Calculated properties

DFT (r2SCAN) predicts that ordered Mg1.5Zn0.5In in P4/mmm has a formation energy from the elements of -0.1 eV per atom.
r²SCAN+U gives Ni2InGeO6 in P1 an effective mass of electrons of 4.50 mₑ.